Computed values

We ran transition-state theory on ωB97M-V//r²SCAN+rVV10 on Mo(CO)6 adsorbed on α-cristobalite SiO2(101) with 4.9 Si-H per nm² (1.63 nm² cell, gas at 10 Pa) (remark: not checked against measurements) and found that its log10 of the equilibrium fractional coverage by the intact molecule at 250 °C, ignoring reactions is -9.1. We ran transition-state theory on rev-vdW-DF2//r²SCAN+rVV10 on bis(ethylcyclopentadienyl)ruthenium adsorbed on a full inhibitor layer of 1-octanethiol (bound by OctSH → C8H17S* + ½ H2; 5.7 per nm²) on bare Ru(0001) slab (10 Pa gas pressure, 1.57 nm² cell) (remark: not checked against measurements; with estimated vibrations) and found that its log10 of the equilibrium fractional coverage by the intact molecule at 250 °C, ignoring reactions is -11.6. When bis(ethylcyclopentadienyl)ruthenium adsorbed on amorphous Al₂O₃ surface with 7.2 F atoms per nm² (10 Pa gas pressure, 1.11 nm² cell) is calculated with transition-state theory on r²SCAN+rVV10 (remark: not checked against measurements; one patch of a glass that a learned potential made; the slab has a lower form), the log10 of the equilibrium fractional coverage by the intact molecule at 250 °C, ignoring reactions is -2.4. We ran transition-state theory on rev-vdW-DF2//r²SCAN+rVV10 on (1,3-cyclohexadiene)(p-cymene)ruthenium adsorbed on a full inhibitor layer of acetylacetone (enol) (bound by Hacac → C5H7O2* + ½ H2; 3.4 per nm²), less one molecule per cell, on clean TiN(100) surface (10 Pa gas pressure, 1.78 nm² cell) (remark: not checked against measurements; its electronic state is in doubt; with estimated vibrations) and found that its log10 of the equilibrium fractional coverage by the intact molecule at 250 °C, ignoring reactions is -10.8. We ran transition-state theory on rev-vdW-DF2//r²SCAN+rVV10 on bis(acetylacetonato)dicarbonylruthenium adsorbed on amorphous TiO₂ with 4.1 OH per 100 Å² of surface (10 Pa gas pressure, 1.46 nm² cell) (remark: not checked against measurements; a lower, reacted state exists; one patch of a glass that a learned potential made) and found that its log10 of the equilibrium fractional coverage by the intact molecule at 250 °C, ignoring reactions is -7.2. When HfCl4 adsorbed on a full inhibitor layer of butyl(dimethylamino)dimethylsilane (bound by SiMe2(nBu)(NMe2) + H* → SiC6H15* + C2H7N; 2.5 per nm²) on amorphous HfO₂ with 6.7 OH per 100 Å² of surface (10 Pa gas pressure, 1.19 nm² cell) is calculated with transition-state theory on ωB97M-V//r²SCAN+rVV10 (remark: not checked against measurements; one patch of a glass that a learned potential made; with estimated vibrations), the log10 of the equilibrium fractional coverage by the intact molecule at 250 °C, ignoring reactions is -8.1. When MoOCl4 adsorbed on a full inhibitor layer of butanethiol (bound by BuSH → C4H9S* + ½ H2; 6.1 per nm²) on bare W(110) slab (10 Pa gas pressure, 1.48 nm² cell) is calculated with transition-state theory on rev-vdW-DF2//r²SCAN+rVV10 (remark: not checked against measurements; each molecule is taken to wait as the bound ion; the adsorbed precursor is ionized, so this holds only at about one per cell; with estimated vibrations), the log10 of the equilibrium fractional coverage by the intact molecule at 400 °C, ignoring reactions is -2.0. When H2 adsorbed on Si(100)-(2×1), with one H on each dimer atom, carrying the product of Mo(MeCp)(CO)2(NO) → Mo(MeCp)(CO)(NO)* + CO (1.18 nm² cell, gas at 10 Pa) is calculated with transition-state theory on r²SCAN+rVV10 (remark: not checked against measurements), the log10 of the equilibrium fractional coverage by the intact molecule at 250 °C, ignoring reactions is -6.9. When MoCl5 adsorbed on a full inhibitor layer of butanethiol (bound by BuSH → C4H9S* + ½ H2; 5.9 per nm²), less one molecule per cell, on bare Cu(100) slab (10 Pa gas pressure, 1.01 nm² cell) is calculated with transition-state theory on r²SCAN+rVV10 (remark: not checked against measurements; it binds more strongly between the inhibitors; the adsorbed precursor is ionized, so this holds only at about one per cell; the reference layer relaxed to a lower form; with estimated vibrations), the log10 of the equilibrium fractional coverage by the intact molecule at 400 °C, ignoring reactions is -0.1. We ran transition-state theory on r²SCAN+rVV10 on B2H6 adsorbed on Si0.5Ge0.5(100)-(2×1), with one H on each dimer atom (1.22 nm² cell, gas at 10 Pa) (remark: not checked against measurements; one random arrangement of the alloy) and found that its log10 of the equilibrium fractional coverage by the intact molecule at 250 °C, ignoring reactions is -8.8. When bis(acetylacetonato)dicarbonylruthenium adsorbed on bare Pt(111) slab (10 Pa gas pressure, 1.67 nm² cell) is calculated with transition-state theory on r²SCAN+rVV10 (remark: the adsorbed molecule has a nearly broken bond), the log10 of the equilibrium fractional coverage by the intact molecule at 250 °C, ignoring reactions is 0.0.